1. adsorbate-free Pt (111) facet, Co atom (in C12H9Co2O6; bonded to 4 C; one of 2 alike) of reacted dicobalt hexacarbonyl tert-butylacetylene (split into C12H9Co2O6 (on Pt) and H (on Pt)), coverage = 0.94/nm2: r²SCAN on r²SCAN+rVV10 geometries (remark: other products may be lower) Bader charge on Co in the ground state 0.57 e, net Bader charge of the core-ionized cobalt atom, core-hole charge included 0.41 e, Bader electrons gained by the adsorbate upon core-hole creation (overestimates the charge transfer) 0.99
2. two-layer MgI2 with antiparallel alignment and atomic planes ordered AbC AcB from bottom to top, stacking notation starts at the bottom, capitals mark anions: r²SCAN+rVV10 (remark: not checked against measurements) calculated Eg 4.1 eV
3. the aqueous cleavage of the Si-O bond of SiF3-OSiH3 (a cluster model of SiO2) by OH⁻, 2 further explicit waters, etchant at 1 mol/L, associative path: ωB97M-V/C-PCM//B3LYP-D4 (remark: this method missed its lab check) activation free energy at 25 °C (largest rise from the reactants or any earlier minimum) 73.7 kJ mol⁻¹, log10 of the per-bond transition state theory rate in s⁻¹ at 25 °C in 1 M etchant -0.1
4. the gas-phase ligand exchange Sc(Me-amd)Cp2 + BH3 → ScHCp2 + BH2N(C(CH3)(NCH3))(CH3), Me-amd: N,N'-dimethylacetamidinate: transition-state theory with Eckart tunneling on r²SCAN-D4//ωB97X-D3(BJ) (remark: not checked against measurements; the pair may be trapped as a complex) base-10 logarithm of the limiting high-pressure rate constant k∞ in cm³ molecule⁻¹ s⁻¹ at 100 °C -22.1, base-10 logarithm of the limiting high-pressure rate constant k∞ in cm³ molecule⁻¹ s⁻¹ at 200 °C -20.5, base-10 logarithm of the limiting high-pressure rate constant k∞ in cm³ molecule⁻¹ s⁻¹ at 300 °C -19.5, base-10 logarithm of the limiting high-pressure rate constant k∞ in cm³ molecule⁻¹ s⁻¹ at 400 °C -18.7
5. a-In–Ga–Zn–O with cation ratio In:Ga:Zn = 1:1:2, O atom (neighbours Zn at 1.86 Å (which has 3 O), Ga at 1.87 Å (4 O), Ga at 1.89 Å (4 O); 3.33 Å from the defect) at an O vacancy (charge +2; the missing O was bonded to 2 In and 1 Ga; nearest metals In at 2.3 Å, In at 2.3 Å, Ga at 3.2 Å, Ga at 3.3 Å and Ga at 3.3 Å): r²SCAN with a full core hole (remark: such values missed their lab check; a learned potential made the glass; includes a lasting rearrangement of the glass) O K-edge XAS onset shift vs. the same atom in the defect-free structure -0.09 eV, O K-edge NEXAFS centroid shift referenced to the same atom without the defect 0.01 eV
6. 4H polytype SiC(11-20), adsorbed O coverage 0.9 nm⁻² on the initially clean surface, reaction 1/2 O2(g) → O(surface), cell area 1.07 nm²: r²SCAN+rVV10 (remark: this method missed its lab check on metals; a rebuilt layer, which a real surface needn't reach; this coverage is unstable against its neighbours, or a lower structure was missed) avg. reaction energy, zero to current coverage -2.87 eV
7. interstitial H in the SiO2/Si(001) interface region, depth of 0.4 Å in amorphous SiO2 from interface 1, 1 O neighbor(s) in charge state +1, 1 Si neighbor(s) in charge state -1: HSE06 (remark: one site in one model; a metastable level; its rebonding leaves an atom further out short of a bond; this method missed its lab check; includes rebonding) vertical CTL (0 → -1) referenced to the Si VBM 1.37 eV, lattice relaxation energy following the vertical 0 → -1 transition 0.66 eV, mass-weighted atomic displacement on charge capture or emission, ΔQ (0/-1) 6.6 amu^½ Å
8. Ge4Se3S (space group P-1), Si on Se's site, an ordered alloy, on the 2i site with 3 Ge neighbours at a mean 2.57 Å: r²SCAN+rVV10 with HSE06 band edges (0/−2) transition level above the valence band 0.52 eV, (0/−2) transition level below the conduction band 0.93 eV
9. Sn 6-mer on Si(111) with a complete CH3 termination of one CH3 on every top Si atom, unreacted adsorbed state: HSE06+D3(BJ)//r²SCAN+rVV10 (remark: the same calculation in r2SCAN+rVV10 missed its lab check) ΔE(upright or heaped − flat-lying) -1.33 eV
10. Ga_Si near the a-SiO2/a-InGaZnO4 interface, 1.0 Å from interface 2 in a-SiO2, coordinated by 4 O: HSE06 (remark: one site in one model; involves a charge at which the stack's own anions bond to each other; this method missed its lab check; includes rebonding) mass-weighted atomic displacement on charge capture or emission, ΔQ (+1/-1) 16.7 amu^½ Å
11. rock salt ZnO with Mn on 16.7% of the cation sites, stress-free, one quasi-random Zn40Mn8O48 cell: r2SCAN (remark: the same calculation in r2SCAN+rVV10 missed its lab check; a structure has almost no gap, so the k-mesh may be too coarse) relative energy (wurtzite phase = 0) 170.4 meV per formula unit
12. Al(C2H5)3 adsorbed on Al/Cu-terminated η2-CuAl(001) (axes b < c < a): optB88-vdW//rev-vdW-DF2 (remark: the same calculation in rev-vdW-DF2 missed its lab check; some starts fell apart, so it may be short-lived) Ead (negative = bound) -1.55 eV, formation energy referenced to solid Al and gas-phase CH4 and H2 2.64 eV
13. baddeleyite (zirconia), Al at the Zr position next to Cl at the O position (Al_Zr–Cl_O), charge +1, spin 1/2, on the O site with 3 Zr at a mean 2.09 Å, about C1 symmetry, nucleus: O with 3 Zr at 2.06 to 2.17 Å, 2.65 Å from the atom with the most spin: PBEsol on HSE06 geometries (remark: this charge is never the stable one; the sign means little, as η is near 1) ¹⁷O CQ -1.22 MHz
14. α-cristobalite SiO2(101) surface with 4.9 single silanol groups per nm², band of the Si-O stretch of OH bonded to Si (mixed with the bend of OH bonded to Si; motion of the slab's own bonds; 10 modes per cell) at the reacting site before the step O-H* + RuCpEt(CO)2 → O-Ru(C5H5)(CO)2* + C2H6, simulation cell of 1.6 nm²: PBEsol (remark: not checked against measurements) IR intensity per cell with the field normal to the surface 670 km/mol
15. gaseous SO2H2, name: dihydridodioxosulfur: binary-encounter-Bethe (BEB) theory on G0W0 levels//ωB97X-D3(BJ) (remark: not checked against measurements) total electron impact ionisation cross-section at 15 eV 0.441 Å², total electron impact ionisation cross-section at 20 eV 1.59 Å², total electron impact ionisation cross-section at 30 eV 3.69 Å², total electron impact ionisation cross-section at 50 eV 5.76 Å², total electron impact ionisation cross-section at 70 eV 6.44 Å², total electron impact ionisation cross-section at 100 eV 6.56 Å²
16. rutile TiO2 with 1 Gd for Ti and 1 Ta for Ti in 16 formula units, lowest arrangement found, stress-free, space group Cm: HSE06 on r²SCAN+rVV10 geometries (remark: not checked against measurements; the rutile cell can't hold a distortion that may lower it; 4f levels left out) calculated Eg 3.4 eV
17. In2S3 bilayer (α-In2Se3 type) with the upper layer fourfold side up on the lower layer fourfold side down, sliding from AbBcA BaCcB to AbBcA CbAaC, +4% equibiaxial strain, bottom-up stacking notation, uppercase anions: r²SCAN+rVV10 (remark: not checked against measurements) monolayer C11^2D 66.6 N/m, monolayer C12^2D 25.4 N/m
18. a-In-Ga-O (cation ratio In:Ga = 3:1), In atom (with a share of the trapped electrons; neighbours O at 2.08, 2.08 and 2.31 Å; nearest metal In at 2.66 Å; 3.72 Å from the defect) at interstitial H (charge -1; as a hydroxyl; nearest metals In at 2.5 Å, In at 2.5 Å, In at 2.8 Å, In at 3.0 Å and In at 3.3 Å): LAK ΔSCF on r²SCAN geometries (remark: not checked against measurements; a learned potential made the glass; it may ionize in a larger cell; metals trap two of the electrons, and in HSE06 such forms are almost never as stable as charge +1; includes a lasting rearrangement of the glass; without the cell's charged background, about 0.2 eV higher per unit of positive charge) ΔBE(In 3d) relative to the In mean in the defect-free film -0.35 eV
19. a-In-Zn-O (cation ratio In:Zn = 1:2), Zn atom (bonded to 4 O; 3.56 Å from the defect) at an O vacancy (charge 0; the missing O was bonded to 3 In and 2 Zn; nearest metals Zn at 1.6 Å, In at 1.9 Å, In at 2.4 Å, Zn at 2.4 Å and In at 2.7 Å): r2SCAN (remark: not checked against measurements; a learned potential made the glass; includes a lasting rearrangement of the glass; with the core hole its sign may differ) initial-state contribution to the Zn 1s binding energy shift from the average over Zn atoms in the defect-free film 0.06 eV, initial-state contribution to the Zn 1s binding energy shift, referenced to the same atom with no defect present 0.00 eV
20. reactant complex of the gas-phase ligand exchange Ni(EtCp)2 + Al(CH3)3 → Ni(EtCp)(CH3) + Al(EtCp)(CH3)2, triplet multiplicity: ωB97M-V//ωB97X-D3(BJ) (remark: not checked against measurements) H_rel (298 K, separated reactants as zero) -46.7 kJ mol⁻¹
21. adsorbed CH3CCCCH2 on RhAl(110) (mixed Al/Rh termination, Al precoverage 15.8 nm⁻²), A = 1.01 nm²: rev-vdW-DF2 (remark: the surface itself rearranges) net atoms-in-molecules (AIM) charge of the adsorbate -1.95 e, adsorption-induced work function change 0.09 eV, maximum harmonic vibrational wavenumber of the adsorbate 3001 cm-1
22. cubic lanthanum oxide, interstitial F (F_i): DD-RSH-CAM r_min(F–La), charge state q = -1 2.47 Å
23. zinc telluride, Gd at the Zn position (Gd_Zn): HSE06 (remark: spin-orbit coupling matters here, and is left out; a charge may not be stable; this method missed its lab check; 4f levels left out) (0/−1) acceptor level above the valence band 2.22 eV, (0/−1) acceptor level below the conduction band 0.10 eV
24. In at the Cu(111)/Al-terminated wurtzite AlN(0001) coincidence interface, area per solute 0.72 nm², supercell with 13:9 surface cells, rotation angle 13.9°, in-plane strains in AlN of -2.2% and -2.2%: PBEsol (remark: the same calculation in r2SCAN missed its lab check; an idealized interface, with no sites tried inside the AlN; the conductor would break within itself first; includes a transfer of charge that parted faces wouldn't have) Rice-Wang embrittlement energy per solute atom, signed negative for embrittlers and positive for cohesion enhancers, solute ending up on the AlN fracture surface -0.66 eV